DFT results

When InKTe2 [I4/mcm] is calculated with r2SCAN+rVV10, the mh (∥ ab) is 0.56 m_e and the c-axis hole effective mass is 1.2 m_e. When GeNb9Ni4 [I4/mcm] is calculated with r2SCAN, the enthalpy of formation is -0.23 eV/atom. When SrMgZn11 [C2/m] is calculated with r2SCAN, the partial DOS of Sr 4d states at EF per eV and Sr atom is 0.71 and the partial DOS of Zn 3d states at EF per eV and Zn atom is 0.006. When C12H13N3O6 [P21] is calculated with r2SCAN+rVV10, the per-atom electron population of the occupied N(2p) states is 2.8 and the occupied N 2p band center relative to the valence band maximum is -5.43 eV. We ran r2SCAN+rVV10 on C9H21Bi [Pc] and found that its mean Bader atomic volume of carbon is 9.6 Å^3, its mean Bader atomic volume of bismuth is 33.4 Å^3 and its mean Bader atomic volume of hydrogen is 7.0 Å^3. We ran r2SCAN on V6FeSn [Pm-3] and found that its Fermi-level density of states is 0.94 per eV per atom. When C14H18Cl4 [P21/c] is calculated with r2SCAN+rVV10 shifted to the HSE06 gap, the n∞ is 1.71, the electronic contribution to the dielectric constant is 2.94, the n(589 nm) is 1.74, the long-wavelength refractive-index anisotropy is 0.070, the optical anisotropy Δn (589 nm) is 0.081 and the Abbe number Vd is 36. We ran r2SCAN+rVV10 on BaBiSb [P21/m] and found that its density of states at the Fermi level with spin-orbit coupling is 0.12 per eV per atom.